Calculated properties

We ran r2SCAN+rVV10 on r2SCAN geometries on one impact of a neutral 15 eV He atom on bare W(100) slab (incident along the normal, on a line that passes 1.18 Å from W at the top and 1.79 Å from W at the top, slab at 0 K, at the moment of the greatest force on the projectile) (remark: not checked against measurements; one trajectory, not a mean) and found that its potential energy relative to the slab at rest and the projectile at infinity is 6.33 eV.
When one impact of a neutral 25 eV Ar atom on Si(100)-(2×1), with one F on each dimer atom (incident along the normal, aimed at a point 0.1 Å from the highest Si atom, on a line that passes 0.59 Å from F 1.5 Å above the top and 0.10 Å from Si at the top, slab at 0 K, at the moment of the greatest force on the projectile) is calculated with r2SCAN+rVV10 on r2SCAN geometries (remark: not checked against measurements; one trajectory, not a mean), the potential energy relative to the slab at rest and the projectile at infinity is 8.43 eV.